Calculations on AgZr6P3S6 (P-31m, no. 162) with r2SCAN yield a formation energy of -1.5 eV per atom.
Calculations on Co3B (I-4, no. 82) with r2SCAN yield a shear modulus of elasticity of 105 GPa and a tensile modulus of 275 GPa. When Co3B (amorphous) is measured, the Young's modulus is 176.5 GPa (293 K).
Calculations on Co2GaGe (Fm-3m, no. 225) with r2SCAN yield an average volume per atom of 12 Å³/atom.
With r2SCAN, we obtain for Sr4Zn3Si20 (Pm-3n, no. 223) a magnetic moment of 0.0 μB/atom.
Calculations on W7Re2B4C7 (Pmm2, no. 25) with r2SCAN yield a B0 of 390 GPa.
Calculations on Ag3VS4 (Pmn2_1, no. 31) with r²SCAN+rVV10 yield a magnetic moment of 0.0 μB/atom.
With the study of a defect (r²SCAN+rVV10, against HSE06's band edges), we obtain for a Mg antisite on the In site (Mg_In) in Mg4Sc5In3S16 (P2, no. 3) a defect formation energy E_f (EF at midgap, most favorable chemical potentials) of 0.27 eV.
With r²SCAN+rVV10, we obtain for CdIn4Sb4S (R3m) a shear modulus of elasticity of 21 GPa and a tensile modulus of 55 GPa.
With r²SCAN+rVV10, we obtain for HoPSe4 (P-1, no. 2) a density of 5.29 g cm⁻³ and a decomposition energy (negative if stable) of -30 meV atom⁻¹.
With r2SCAN, we obtain for Ti3MoC4 (P6_3/mmc, no. 194) a shear modulus of elasticity of 212 GPa and a tensile modulus of 511 GPa.
With r2SCAN, we obtain for FrMgSb (P4/nmm) a shear modulus of elasticity of 13 GPa and a tensile modulus of 31 GPa.
Calculations on half-Heusler MgPtSb with r2SCAN yield an average volume per atom of 21 Å³/atom.
Calculations on Ho6ScSe8 (Fm-3m, no. 225) with r2SCAN yield a density of 7.60 g cm⁻³, a decomposition energy (negative if stable) of 6 meV atom⁻¹ and a density of states at the Fermi level of 0.37 per eV per atom.
Calculations on AlTi2Se4 (Fd-3m, no. 227) with r²SCAN+rVV10 yield a shear modulus of elasticity of 34 GPa and a tensile modulus of 89 GPa.
Calculations on ordered PbSe0.25S0.75 (Pm-3m, no. 221) with r²SCAN+rVV10 yield a shear modulus of elasticity of 32 GPa and a tensile modulus of 82 GPa.
With r2SCAN, we obtain for the (101) surface of Ba4GeO3 (P21/m) a r²SCAN adsorption energy E_ads of molecularly adsorbed NH3 of -0.55 eV.